Co4Pd8NiPt3 intermetallic (R3m) was studied in PBEsol, where its magnetic moment per atom equals 0.7 μ_B/atom.

Within HSE06, the (001) surface of Cr2Ta2C3 (C2/m) (9.7 Å film) is found to have a magnetic moment per atom of 0.6 μ_B/atom.

Within PBEsol, the (110) facet of MoCo2Al intermetallic (Fm-3m) (slab thickness = 8.2 Å) is found to have a magnetic moment per atom of 0.2 μ_B/atom.

A (100) film of MnAu3 (about 8 Å thick, with Pd for the outermost Au) was studied in WC, where its magnetic moment per atom equals 1.2 μ_B/atom.

Within r2SCAN, the (101) surface of Ti5RhCo4 (P4/mmm) (11.5 Å film) (remark: doubtful) is found to have a magnetic moment per atom of 0.5 μ_B/atom.

Within PBEsol, the (111) facet of Tl2ReCl6 (thallium rhenium chloride) (Fm-3m) (slab thickness = 16.9 Å) (remark: not the ground state) is found to have a magnetic moment per atom of 0.3 μ_B/atom.

A (0001) film of Co3Pd intermetallic (thickness ≈ 8 Å) was studied in HSE06, where its magnetic moment per atom equals 1.6 μ_B/atom.

Within HSEsol, a (111) film of MoO2 (molybdenum oxide) (thickness ≈ 8 Å) is found to have a magnetic moment per atom of 0.7 μ_B/atom.

Within PBEsol, MnCuPt8Pd6 intermetallic (Cmmm) is found to have a magnetic moment per atom of 0.3 μ_B/atom.

The (100) facet of CaMnRhP2 (calcium manganese rhodium phosphide) (I-4m2) (slab thickness = 3.9 Å) was studied in HSE06, where its magnetic moment per atom equals 0.8 μ_B/atom.

Sc3Hf3MnTe2 (scandium hafnium manganese telluride) (P-62m) was studied in PBEsol, where its magnetic moment per atom equals 0.1 μ_B/atom.

Ti2ZrMoS8 (C2/m) was studied in r²SCAN+rVV10, where its magnetic moment per atom equals 0.2 μ_B/atom.

Within r²SCAN+rVV10, A15 Fe (Pm-3n) is found to have a magnetic moment per atom of 2.7 μ_B/atom. Measurements on Fe (bcc ferrite (α)) find a saturation moment per atom of 2.22 μB.

The (11-20) surface of Ti2RhNiSb2 (R3m) (10.5 Å film) was studied in PBEsol, where its magnetic moment per atom equals 0.1 μ_B/atom.

The (100) facet of PuCu2Si2 (plutonium copper silicide) (I4/mmm) (slab thickness = 7.9 Å) was studied in PBEsol (remark: not the ground state), where its magnetic moment per atom equals 1.1 μ_B/atom.

a (001)-oriented perovskite CrInO3 surface (slab thickness = 7.7 Å) was studied in HSE06 (remark: not the ground state), where its magnetic moment per atom equals 0.6 μ_B/atom.

Within r2SCAN, TmZnSn2 (P4/nmm) is found to have a magnetic moment per atom of 0.4 μ_B/atom.

Within PBEsol, CoNi3Cu4 intermetallic (R3m) is found to have a magnetic moment per atom of 0.3 μ_B/atom.

A sheet of ReMo4S9Te (Cm) (1 layer thick) was studied in r2SCAN, where its magnetic moment per atom equals 0.0 μ_B/atom.

Within optPBE-vdW, the (110) facet of V4Ru3Co intermetallic (P4/mmm) (slab thickness = 10.5 Å) is found to have a magnetic moment per atom of 0.2 μ_B/atom.

Within HSE06, a (010) film of Ca2MnO4 (calcium manganese oxide) (roughly 14 angstroms thick, using the ordered phase's crystallographic axes) is found to have a magnetic moment per atom of 0.4 μ_B/atom.

A (100) film of RuCoNiAl intermetallic (thickness ≈ 7 Å) was studied in HSE12s, where its magnetic moment per atom equals 1.1 μ_B/atom.

Within r²SCAN+rVV10, the (11-20) surface of CoNi3Cu2 (P3m1) (6.2 Å film) is found to have a magnetic moment per atom of 0.7 μ_B/atom.

CuF3 (copper fluoride) (C2/m) was studied in LDA, where its magnetic moment per atom equals 0.5 μ_B/atom.